{"compound": "NdLa₂Rb₃S₆", "space_group": "C2/m", "method": "r2SCAN+rVV10", "mean Bader charge (Rb) [e]": 0.80, "mean Bader charge (La) [e]": 1.92, "mean Bader charge (Nd) [e]": 1.97, "mean Bader charge (S) [e]": -1.37}
{"compound": "Rh₃Mg₂O₈", "space_group": "C2/m", "method": "r²SCAN", "shear modulus [GPa]": 48.3, "Young's modulus [GPa]": 129, "Poisson ratio": 0.34, "density [g/cm³]": 5.51, "hydrostatic bulk modulus [GPa]": 130, "universal anisotropy index": 1.1}
{"compound": "RhFeCoO₄", "space_group": "P4₁22", "method": "r2SCAN+U", "electron density of states mass [m_e]": 19, "effective density of conduction states at 300 K [per cm³]": 2.1e+21, "distance to the next conduction band of its spin [eV]": 0.00, "distance to the conduction bottom of the other spin [eV]": 0.25, "hole mass [m_e]": 3.0, "hole density of states mass [m_e]": 1.9}
{"compound": "MoV₁₅", "space_group": "Cmmm", "method": "r²SCAN", "nearest neighbours (V–V) [Å]": 2.57, "nearest neighbours (V–Mo) [Å]": 2.59}